First-principles data

| compound | system | method | remark | result |
|---|---|---|---|---|
| dissociation of adsorbed AlHI into adsorbed AlH and an adsorbed I atom on Al-terminated γ-TiAl(110) | - | optB88-vdW//rev-vdW-DF2 | the same calculation in rev-vdW-DF2 missed its lab check | Ea from the adsorbed reactant 0.13 eV |
| gaseous MoO2Cl2(SMe2) | name: dichloro(dimethyl sulfide)dioxomolybdenum | PBE0-D3(BJ)//ωB97X-D3(BJ) | not checked against measurements | ionization energy without geometry relaxation 9.86 eV; adiabatic ionization energy (rearranged cation) 8.33 eV; vertical electron affinity 1.72 eV; adiabatic EA 2.25 eV; VDE (anion) 2.60 eV |